Computed values

InSb-I, interstitial F atom
functional: HSE06
shortest F–Sb bond length, q = +1: 2.06 Å
shortest F–In bond length, q = -1: 2.42 Å